## AuInSb2 (P3m1, #156)
PBE results
elastic stiffness constant C13: 40.83 GPa
elastic stiffness constant C33: 75.44 GPa
elastic stiffness constant C44: 7.22 GPa
Voigt-Reuss-Hill Poisson ratio ν_VRH: 0.448
longitudinal sound velocity vl (polycrystalline): 2.645 km/s
transverse acoustic velocity vT in polycrystalline form: 0.809 km/s

## AlAs2Ga (P4/mmm, #123)
PBE+D3 results
elastic stiffness constant C13: 41.91 GPa
elastic stiffness constant C33: 153.2 GPa
elastic stiffness constant C44: 8.52 GPa
Voigt-Reuss-Hill Poisson ratio ν_VRH: 0.372

## C5GeSi4 (I-4, #82)
PBEsol results
elastic stiffness constant C13: 132.4 GPa
elastic stiffness constant C33: 377.2 GPa
elastic stiffness constant C44: 232.2 GPa
Voigt-Reuss-Hill Poisson ratio ν_VRH: 0.172
empirically estimated Vickers hardness: 27.09 GPa
longitudinal sound velocity vl (polycrystalline): 10.89 km/s

## Al2O6SrZr (P4/mmm, #123)
SCAN results
elastic stiffness constant C13: 120.1 GPa
elastic stiffness constant C33: 403.5 GPa
elastic stiffness constant C44: 163.1 GPa
Voigt-Reuss-Hill Poisson ratio ν_VRH: 0.218
longitudinal sound velocity vl (polycrystalline): 8.791 km/s
transverse acoustic velocity vT in polycrystalline form: 5.280 km/s